Simulation summary

## Ti3Pt2Au [P4/mmm]
HSE06 hybrid DFT results
density of states within about 0.2 eV of the Fermi level: 0.813 states/eV per atom